Computed values

Q: What does LDA give for Sn2SiGeO8 in Immm, #71?
A: The V/N is 10.1 A^3/atom.

Q: What does RPBE give for Sr2ZrTiO6 (strontium zirconium titanium oxide) in Pmm2, #25?
A: The V/N is 14.0 A^3/atom.